DFT results

GdMgIn (P-62m); r²SCAN; largest sphere-integrated spin magnetic moment 7.24 μB
CaScZrIr2 (I-4m2); r²SCAN; EFG tensor eigenvalue Vzz for Ca 1.11 ×10²¹ V/m²; EFG asymmetry parameter η at the Ca site 0.00; modulus of the calcium nuclear quadrupole coupling e²Qq/h 1.09 MHz; highest Ca NQR frequency 0.235 MHz; EFG tensor eigenvalue Vzz for Sc 2.23 ×10²¹ V/m²; EFG asymmetry parameter η at the Sc site 0.00
Os2Ge3 (Pbcn); r²SCAN; energy offset between the first and second valence bands 0.03 eV
Y8C3S (R-3m); r2SCAN+rVV10; EFG tensor eigenvalue Vzz for C 0.42 ×10²¹ V/m²; EFG asymmetry parameter η at the C site 0.70; EFG tensor eigenvalue Vzz for S 2.03 ×10²¹ V/m²; EFG asymmetry parameter η at the S site 0.00; modulus of the sulfur nuclear quadrupole coupling e²Qq/h 3.41 MHz; highest S NQR frequency 1.71 MHz
ZrNi4B (P6/mmm); r²SCAN; Zr-4d N(EF) per eV per Zr atom 0.54; Ni-3d N(EF) per eV per Ni atom 0.45; B-2p N(EF) per eV per B atom 0.28
CaNd2S2F4 (I4/mmm); r²SCAN; enthalpy of formation -3.7 eV/atom
Sr4MnTiO8 (Cmmm); r2SCAN+U; dE_g/dP 46.5 meV/GPa; computed volume deformation potential of the band gap aV -6.45 eV; computed dE_g^dir/d ln V -6.46 eV; logarithmic derivative of the magnetic moment with respect to volume 0.39; modulus of hydrostatic compression 139 GPa
Tl2ThI4Br2 (C2/m); r2SCAN+rVV10; average QTAIM charge of Tl 0.68 e; average QTAIM charge of Th 2.30 e; average QTAIM charge of I -0.59 e; average QTAIM charge of Br -0.66 e
KPbInCl6 (P-31c); r2SCAN+rVV10; density-of-states mass of conduction electrons 2.7 mₑ; conduction-band effective DOS at room temperature 1.1e+20 cm^-3; energy separation to the next conduction band 0.00 eV; effective hole mass 15 mₑ; effective hole mass for density of states calculations 18 mₑ; hole effective density of states (Nv) at room temperature 2e+21 cm^-3
Zr3RhO (Cmcm); r²SCAN; perceptual lightness L* 78; colour parameter a* -3; b* 5; CIELAB chroma 5
Ti5MoMn4 (P4/mmm); r²SCAN; largest sphere-integrated spin magnetic moment 3.12 μB
Ca10(O2)(PO4)6 (P-3); r²SCAN; Pugh's ductility index (B/G) 1.93; longitudinal sound velocity 7.09 km/s; shear-wave speed cs 3.92 km/s; Debye velocity 4.37 km/s; Debye temperature θD 563 K; κL,min 1.6 W m-1 K-1
CaCu(SeO3)2 (C2/c); r²SCAN; rigidity modulus 27.0 GPa; Young's modulus of elasticity 70.1 GPa; Poisson's ratio σ 0.30; ρ_calc 4.19 g cm⁻³; modulus of hydrostatic compression 53.1 GPa; elastic anisotropy (universal index) 1.6
C14H12CuN8S2 (C2/c); r2SCAN+rVV10; elastic constant C44 5.3 GPa; elastic constant C55 10.1 GPa; elastic constant C66 5.5 GPa; elastic constant C15 1.5 GPa; elastic constant C25 -0.7 GPa; elastic constant C35 5.3 GPa
AuSn5P4 (I4/mmm); r²SCAN; absorptive part of the interband relative permittivity at 3 eV 18; absorptive part of the interband relative permittivity at 5 eV 4.1
Sr2CaZn6 (P6/mmm); r²SCAN; computed Eg 0.0 eV